First-principles data

PBEsol ΔSCF on r2SCAN+rVV10 geometries run on amorphous Al2O3 with 7.2 OH groups/nm², surface Al atom (bonded to 5 O, and to N of the adsorbate; 1.9 Å below the adsorbate-free surface's top heavy atom) beside intact adsorbed benzotriazole, adsorbate coverage of 0.90 per nm² (remark: its lab check passed, but had no case like this; one small patch, and a learned potential made the glass; the surface is metastable, as it has a lower form) finished: XPS chemical shift of Al 2p3/2 from the substrate component = 0.50 eV
r2SCAN ΔSCF on r2SCAN+rVV10 geometries run on bare RuAl(110), surface Al atom (bonded to 6 Ru and 3 Al, and to C and Ru of the adsorbate; level with the adsorbate-free surface's top heavy atom) beside intact adsorbed tricarbonyl(2,3-dimethylbutadiene)ruthenium, coverage 1.00 per nm² (remark: its lab check passed, but had no case like this; at best metastable, as a reacted form is lower) finished: XPS chemical shift of Al 2p3/2 from the substrate component = 0.45 eV, initial-state component of the Al 2p3/2 binding energy shift with respect to the substrate line = 0.52 eV, Al 2p3/2 core-level shift from the substrate line (final-state part only) = -0.07 eV
PBEsol ΔSCF on r2SCAN+rVV10 geometries run on pristine NiAl(110), surface Al atom (bonded to 6 Ni and 3 Al, and to N of the adsorbate; 0.1 Å above the adsorbate-free surface's top heavy atom) beside intact adsorbed benzotriazole, adsorbate coverage of 1.08 per nm² (remark: its lab check passed, but had no case like this) finished: XPS chemical shift of Al 2p3/2 from the substrate component = 0.38 eV
PBEsol ΔSCF on r2SCAN+rVV10 geometries run on AlN(10-10) with one NH2 on each surface Al atom and one H on each surface N atom, Al atom (in CH3AlCl; bonded to C and Cl, and to 2 N of the surface) of the adsorbed product of the step N-H* + AlMe2Cl → N-AlMeCl* + CH4, adsorbate coverage of 1.08 per nm² (remark: not checked against measurements; the product may have lower forms) finished: Al 2p3/2 binding energy shift relative to Al bonded to 2 C and Cl in gas-phase AlMe2Cl = -2.55 eV